Simulation summary

| compound | space group | system | method | result |
|---|---|---|---|---|
| monoclinic IrSiS | P21/c, #14 | p-type carriers | HSE06 + SOC | Seebeck coefficient at 600 K (doping 1e+18 per cm³) 622 μV/K; Seebeck coefficient at 600 K (doping 1e+19 per cm³) 426 μV/K; Seebeck coefficient at 600 K (doping 1e+20 per cm³) 252 μV/K; Seebeck coefficient at 600 K (doping 1e+21 per cm³) 118 μV/K |
| tetragonal KSi | I41/acd, #142 | - | r2SCAN | rms displacement at 298 K (K, c) 0.170 Å; rms displacement at 298 K (K, perpendicular to c) 0.166 Å; rms displacement at 298 K (Si, c) 0.142 Å; rms displacement at 298 K (Si, perpendicular to c) 0.143 Å |